DFT results

* beta-magnesium molybdate, electrons as charge carriers: r2SCAN+SOC highest power factor over relaxation time (300 K) 6.5 ×10¹⁰ W/(m K² s), highest power factor over relaxation time (600 K) 9.5 ×10¹⁰ W/(m K² s), highest power factor over relaxation time (900 K) 10 ×10¹⁰ W/(m K² s)
* Tl₃BiCl₆ in No. 84, holes: HSE06+SOC highest power factor over relaxation time (300 K) 7.7 ×10¹⁰ W/(m K² s), highest power factor over relaxation time (600 K) 17 ×10¹⁰ W/(m K² s), highest power factor over relaxation time (900 K) 21 ×10¹⁰ W/(m K² s)
* InNbO₃ in No. 148, holes: r2SCAN+SOC (remark: The undoped crystal's own electrons and holes change the coefficient by 10 μV/K or more up to 10¹⁸ per cm³ at 900 K, and the second set's often at heavier doping and lower temperature too. Those values hang on the gap, and on giving electrons and holes the same relaxation time. r2SCAN usually makes a gap too narrow. HSE06 gives these bands a gap of 1.53 eV) highest power factor over relaxation time (300 K) 3.1 ×10¹⁰ W/(m K² s), highest power factor over relaxation time (600 K) 8.5 ×10¹⁰ W/(m K² s), highest power factor over relaxation time (900 K) 15 ×10¹⁰ W/(m K² s)
* BeCdSn₂P₄ in No. 82, holes: r2SCAN+SOC highest power factor over relaxation time (300 K) 12 ×10¹⁰ W/(m K² s), highest power factor over relaxation time (600 K) 40 ×10¹⁰ W/(m K² s), highest power factor over relaxation time (900 K) 75 ×10¹⁰ W/(m K² s)
* LiScO2 in I41/amd, holes: HSE06+SOC highest power factor over relaxation time (300 K) 36 ×10¹⁰ W/(m K² s), highest power factor over relaxation time (600 K) 79 ×10¹⁰ W/(m K² s), highest power factor over relaxation time (900 K) 100 ×10¹⁰ W/(m K² s)
* CuAl₃As₂Se₂ in No. 115, holes: HSE06+SOC highest power factor over relaxation time (300 K) 10 ×10¹⁰ W/(m K² s), highest power factor over relaxation time (600 K) 28 ×10¹⁰ W/(m K² s), highest power factor over relaxation time (900 K) 46 ×10¹⁰ W/(m K² s)
* AgAlGe₂O₆ in No. 15, holes: HSE06+SOC highest power factor over relaxation time (300 K) 5.8 ×10¹⁰ W/(m K² s), highest power factor over relaxation time (600 K) 8.0 ×10¹⁰ W/(m K² s), highest power factor over relaxation time (900 K) 7.7 ×10¹⁰ W/(m K² s)
* ZnHfN₂ in No. 156, electrons as charge carriers: r2SCAN+SOC highest power factor over relaxation time (300 K) 57 ×10¹⁰ W/(m K² s), highest power factor over relaxation time (600 K) 100 ×10¹⁰ W/(m K² s), highest power factor over relaxation time (900 K) 130 ×10¹⁰ W/(m K² s)